First-principles data

Gd8O8Sn3 (C2/m, No. 12), 155Gd Mössbauer spectrum
functional: r2SCAN meta-GGA
average isomer shift relative to the SmPd3 source: 0.49 mm/s

Fe5AlSi4 (P4/mmm), 57Fe Mössbauer spectrum
functional: r2SCAN meta-GGA
⟨δ⟩ relative to α-Fe: 0.19 mm/s

Th3P4-type As4Th3
functional: r²SCAN+rVV10
density of states effective mass for electrons: 0.52 m0
electron effective density of states (Nc) at 300 K: 9.5e+18 per cm³
energy separation between the two lowest conduction bands: 0.00 eV
effective mass of a hole (m*h): 0.74 m0
valence band DOS mass: 6.0 m0
valence-band effective DOS at 300 K: 3.7e+20 per cm³

Ca2PdPt3Si4 (P-4m2, No. 115)
functional: r2SCAN meta-GGA
elastic stiffness constant C11: 198 GPa
elastic stiffness constant C12: 75.7 GPa
elastic stiffness constant C13: 119 GPa
elastic stiffness constant C33: 206 GPa
elastic stiffness constant C44: 58.5 GPa
elastic stiffness constant C66: 19.5 GPa